DFT results

HSE06 run on oxygen-vacancy–fluorine complex near the interface of an amorphous Al₂O₃ film on amorphous SiO₂, 0.5 Å into the amorphous Al2O3 from interface 2 (remark: one site in one model; this method missed its lab check) finished: transition level above valence band of amorphous Al2O3 (+1/-1) = 4.64 eV